First-principles data

## Ra$_4$SrZr$_5$O$_{15}$ in R-3m, No. 166
r²SCAN results
magnetic moment: 0.0 Bohr magnetons per atom

## Rb$_2$NpO$_4$ in I4/mmm, No. 139
r2SCAN+U results
magnetic moment: 0.0 Bohr magnetons per atom

## Al$_2$IrO$_6$ in P4$_2$/mnm, No. 136
r2SCAN+rVV10 results
magnetic moment: 0.0 Bohr magnetons per atom

## Cu5FeO8 in F-43m
r2SCAN+U+rVV10 results
magnetic moment: 0.2 Bohr magnetons per atom

## Ga-jadeite (NaGaSi$_2$O$_6$)
r2SCAN+rVV10 results
magnetic moment: 0.0 Bohr magnetons per atom

## NbSb$_7$F$_{40}$ in P-1, No. 2
rev-vdW-DF2 results
magnetic moment: 0.0 Bohr magnetons per atom

## Y$_7$WSi$_8$O$_{28}$ in P1, No. 1
r2SCAN0 results
remark: the magnetic order is undecided
magnetic moment: 0.1 Bohr magnetons per atom

## Sr$_{16}$WSi$_7$O$_{32}$ in P1, No. 1
r2SCAN0 results
magnetic moment: 0.0 Bohr magnetons per atom

## TiW$_2$O$_8$ in P-3m1, No. 164
optB86b-vdW results
magnetic moment: 0.0 Bohr magnetons per atom

## NaSn$_3$As$_3$ in Pmc2$_1$, No. 26
r2SCAN+rVV10 results
magnetic moment: 0.0 Bohr magnetons per atom

## LiLa$_8$Hf$_{15}$Ir$_{16}$ in P-4m2, No. 115
GGA-PBEsol results
magnetic moment: 0.0 Bohr magnetons per atom

## Ti5Rh6Ge in P2/m
r²SCAN results
magnetic moment: 0.0 Bohr magnetons per atom

## B-type holmium oxide
r²SCAN results
remark: 4f moments left out
magnetic moment: 0.0 Bohr magnetons per atom

## WPd$_7$ in I4/mmm, No. 139
GGA-PBEsol results
magnetic moment: 0.0 Bohr magnetons per atom

## Cu$_3$Pd$_{13}$S$_7$ in R3m, No. 160
r²SCAN results
magnetic moment: 0.0 Bohr magnetons per atom

## mullite-type PrMn$_2$O$_5$
r2SCAN+U results
remark: 4f moments left out
magnetic moment: 0.0 Bohr magnetons per atom

## MgIn2S4 in Imma
DFT-LDA results
magnetic moment: 0.0 Bohr magnetons per atom

## Ca$_{13}$Nb$_3$Si$_8$O$_{36}$ in P1, No. 1
r²SCAN results
remark: the magnetic order is undecided
magnetic moment: 0.0 Bohr magnetons per atom

## rock-salt ZrB in Fm-3m
r²SCAN results
magnetic moment: 0.0 Bohr magnetons per atom

## Ca2Ta2O7 in P21/c
r²SCAN results
magnetic moment: 0.0 Bohr magnetons per atom

## MgCu$_3$ in Pmmn, No. 59
r²SCAN results
magnetic moment: 0.0 Bohr magnetons per atom

## Na3BiNi2O6 in C2/m
r2SCAN+U results
magnetic moment: 0.0 Bohr magnetons per atom

## layered lithium trititanate
HSE results
magnetic moment: 0.0 Bohr magnetons per atom

## Co8Al in I4/mmm
r²SCAN results
magnetic moment: 1.5 Bohr magnetons per atom